Computed values

Within SevenNet-0 (machine-learned potential), the Hf-Pd-Ni-Al compound HfPdNiAl (P-6m2) is found to have an enthalpy of formation of -0.72 eV/atom.
Within DFT-r2SCAN, the titanium cobalt platinum silicide Ti3CoPt2Si3 (P3m1) is found to have an enthalpy of formation of -0.47 eV/atom.
Within r2SCAN+SOC, the calcium silver bismuth antimonide Ca2Ag8BiSb (P-4m2) (remark: doubtful: it includes the strain energy of another functional's geometry) is found to have an enthalpy of formation of -0.23 eV/atom.
Lu3TlC (Pm-3m) was studied in DFT-PBEsol, where its enthalpy of formation equals -0.55 eV/atom.